Computed values

r2SCAN run on MgCo2Si (space group P4/mmm) finished: stiffness coefficient c11 = 306 GPa, stiffness coefficient c12 = 84.5 GPa, stiffness coefficient c13 = 90.1 GPa, stiffness coefficient c33 = 176 GPa, stiffness coefficient c44 = 119 GPa, stiffness coefficient c66 = 105 GPa
r2SCAN run on Sm3Ru2Ge2 (space group Pbcm) finished: stiffness coefficient c44 = 50.8 GPa, stiffness coefficient c55 = 56.0 GPa, stiffness coefficient c66 = 37.0 GPa
r²SCAN+rVV10 run on Ba2(C2HO4)2(C2O4)·2H2O (space group P21/c) finished: stiffness coefficient c44 = 1.3 GPa, stiffness coefficient c55 = 8.7 GPa, stiffness coefficient c66 = 18.5 GPa, stiffness coefficient c15 = -0.3 GPa, stiffness coefficient c25 = 0.9 GPa, stiffness coefficient c35 = -4.7 GPa
r2SCAN run on CaZr(AsO4)2 (space group I-4m2) finished: stiffness coefficient c11 = 258 GPa, stiffness coefficient c12 = 46.8 GPa, stiffness coefficient c13 = 98.0 GPa, stiffness coefficient c33 = 365 GPa, stiffness coefficient c44 = 69.7 GPa, stiffness coefficient c66 = 24.9 GPa
r2SCAN run on Sc12AgAl3 (space group P4/mmm) finished: stiffness coefficient c11 = 100 GPa, stiffness coefficient c12 = 48.3 GPa, stiffness coefficient c13 = 45.6 GPa, stiffness coefficient c33 = 103 GPa, stiffness coefficient c44 = 43.0 GPa, stiffness coefficient c66 = 48.0 GPa
r²SCAN+rVV10 run on Ba2OSe (space group P4/nmm) (remark: elastically unstable) finished: stiffness coefficient c11 = 54.2 GPa, stiffness coefficient c12 = 63.4 GPa, stiffness coefficient c13 = 19.3 GPa, stiffness coefficient c33 = 86.6 GPa, stiffness coefficient c44 = 10.4 GPa, stiffness coefficient c66 = 34.2 GPa
r2SCAN run on NiIr (space group C2/m) finished: stiffness coefficient c11 = 393 GPa, stiffness coefficient c12 = 196 GPa, stiffness coefficient c13 = 206 GPa, stiffness coefficient c22 = 437 GPa, stiffness coefficient c23 = 205 GPa, stiffness coefficient c33 = 397 GPa
r²SCAN+U run on LiFeP3O9 (space group P212121) finished: stiffness coefficient c11 = 148 GPa, stiffness coefficient c12 = 58.6 GPa, stiffness coefficient c13 = 52.3 GPa, stiffness coefficient c22 = 135 GPa, stiffness coefficient c23 = 32.2 GPa, stiffness coefficient c33 = 131 GPa
r²SCAN+rVV10 run on Ti5Te8 (space group C2/m) finished: stiffness coefficient c11 = 86.2 GPa, stiffness coefficient c12 = 31.4 GPa, stiffness coefficient c13 = 31.6 GPa, stiffness coefficient c22 = 98.6 GPa, stiffness coefficient c23 = 25.2 GPa, stiffness coefficient c33 = 99.2 GPa
r2SCAN run on IrInSn2 (space group Cmcm) finished: stiffness coefficient c44 = 54.8 GPa, stiffness coefficient c55 = 49.5 GPa, stiffness coefficient c66 = 26.1 GPa
r2SCAN run on Sc9In2Al (space group P4/mmm) finished: stiffness coefficient c11 = 113 GPa, stiffness coefficient c12 = 42.9 GPa, stiffness coefficient c13 = 42.8 GPa, stiffness coefficient c33 = 112 GPa, stiffness coefficient c44 = 51.0 GPa, stiffness coefficient c66 = 52.4 GPa
r2SCAN run on Sc7Au2S2 (space group Imm2) finished: stiffness coefficient c44 = 35.7 GPa, stiffness coefficient c55 = 51.4 GPa, stiffness coefficient c66 = 62.0 GPa
r2SCAN run on Mn6Ga29 (space group P-1) finished: stiffness coefficient c44 = 54.4 GPa, stiffness coefficient c55 = 51.7 GPa, stiffness coefficient c66 = 53.7 GPa, stiffness coefficient c14 = 2.3 GPa, stiffness coefficient c15 = 0.0 GPa, stiffness coefficient c16 = -0.2 GPa
r2SCAN run on Pd2PtSb4 (space group C2/m) finished: stiffness coefficient c44 = 36.4 GPa, stiffness coefficient c55 = 31.4 GPa, stiffness coefficient c66 = 38.8 GPa, stiffness coefficient c15 = -14.1 GPa, stiffness coefficient c25 = 6.4 GPa, stiffness coefficient c35 = 10.1 GPa
r2SCAN run on TmMo6Se8 Chevrel phase finished: stiffness coefficient c11 = 111 GPa, stiffness coefficient c12 = 49.5 GPa, stiffness coefficient c13 = 59.9 GPa, stiffness coefficient c33 = 213 GPa, stiffness coefficient c44 = 47.6 GPa, stiffness coefficient c14 = 14.7 GPa
r2SCAN run on Mo2As3 (space group C2/m) finished: stiffness coefficient c46 = -10.2 GPa
r²SCAN+U run on MnSc6O12 (space group R-3) finished: stiffness coefficient c15 = 11.7 GPa
r²SCAN+rVV10 run on As2Se2S (space group P-1) finished: stiffness coefficient c45 = 0.1 GPa, stiffness coefficient c46 = 0.9 GPa, stiffness coefficient c56 = 1.1 GPa
r2SCAN run on V6SnSi (space group Pm-3) finished: stiffness coefficient c11 = 313 GPa, stiffness coefficient c12 = 123 GPa, stiffness coefficient c44 = 59.8 GPa
r2SCAN run on CaSnF6 (space group R-3) finished: stiffness coefficient c15 = -3.8 GPa
r2SCAN run on Ti2Rh3Sn2 (space group R3m) finished: stiffness coefficient c11 = 229 GPa, stiffness coefficient c12 = 174 GPa, stiffness coefficient c13 = 121 GPa, stiffness coefficient c33 = 257 GPa, stiffness coefficient c44 = 42.6 GPa, stiffness coefficient c14 = -32.3 GPa
r2SCAN run on Y3Pd3Cu (space group Imm2) finished: stiffness coefficient c11 = 113 GPa, stiffness coefficient c12 = 78.7 GPa, stiffness coefficient c13 = 60.9 GPa, stiffness coefficient c22 = 133 GPa, stiffness coefficient c23 = 87.9 GPa, stiffness coefficient c33 = 134 GPa
r2SCAN run on CuAs2 (space group P21/c) finished: stiffness coefficient c46 = -7.8 GPa
r²SCAN+rVV10 run on C11H11CdNO5 (space group P-1) finished: stiffness coefficient c24 = -3.1 GPa, stiffness coefficient c25 = -11.3 GPa, stiffness coefficient c26 = 0.4 GPa, stiffness coefficient c34 = 1.8 GPa, stiffness coefficient c35 = -26.1 GPa, stiffness coefficient c36 = -0.8 GPa